DFT results

Task: estimate the r²SCAN+U result for Fr2NiF5 (P4/mmm).
Answer: net magnetization 0.00 μB/atom

Q: What does r²SCAN+U give for tetragonal Cu2Te2O5Cl2 (P-4, tetragonal)?
A: The net magnetization is 0.00 μB/atom.

Task: estimate the DFT (r2SCAN) result for Cr4Mn5 (I4/mmm).
Answer: net magnetization 0.00 μB/atom

Task: estimate the DFT (r2SCAN) result for cubic GaFeV2 (F-43m, cubic).
Answer: net magnetization 0.74 μB/atom

Task: estimate the r²SCAN+rVV10 result for trigonal Pu2NaCs3Br9 (P-3m1, trigonal).
Answer: net magnetization 0.73 μB/atom

Q: What does DFT (r2SCAN) give for monoclinic Rh4Mn12N (P2/m, monoclinic)?
A: The net magnetization is 1.02 μB/atom.

Q: What does DFT (r2SCAN) give for orthorhombic ZrSc8 (Fmm2, orthorhombic)?
A: The net magnetization is 0.27 μB/atom.

Task: estimate the r²SCAN+rVV10 result for GaNpBr4 (Imma).
Answer: net magnetization 0.00 μB/atom